First-principles data

Compound	Symmetry	System	Functional	Remark	Shortest P-Ni interatomic distance [Å]	Distance from P to the nearest ideal Al lattice site (vacant) [Å]
AlNi₃	Pm-3m, #221	V_Al–P complex, phosphorus with 12 Ni in its first coordination shell	r²SCAN	run without spin, though r2SCAN would give the crystal moments	2.45	0.00